Calculated properties

Q: What does PBEsol ΔSCF on r2SCAN+rVV10 geometries give for an N atom (bonded to 2 C and Hf; accepting an H bond from O) of intact adsorbed HfCp(NMe2)3 on amorphous HfO2 with 6.7 OH per nm² (coverage 0.84 per nm²) (remark: not checked against measurements; one small patch, and a learned potential made the glass; at best metastable, as a reacted form is lower; a bond of the surface opens)?
A: The core-level N 1s binding-energy shift (relative to N bonded to 2 C and Hf in gaseous HfCp(NMe2)3, a mean over 3 such atoms) is -0.33 eV.

Task: estimate the PBEsol ΔSCF on r2SCAN+rVV10 geometries result for an N atom (in C7H12NOZr; bonded to 2 C and Zr, and to Zr of the surface) of the adsorbed product of the step O-Zr(C5H5)(NMe2)2* + H2O → O-Zr(C5H5)(NMe2)(OH)* + HNMe2 (earlier: ZrCp(NMe2)3 binds at O-H and loses NMe2 as HNMe2) on (-111)-oriented monoclinic ZrO2 after surface hydroxylation (4.5 × 10¹⁴ OH/cm² in bridging sites) (coverage 0.75 per nm²) (remark: not checked against measurements; the product may have lower forms).
Answer: core-level N 1s binding-energy shift (relative to N bonded to 2 C and Zr in gaseous ZrCp(NMe2)3, a mean over 3 such atoms) -0.15 eV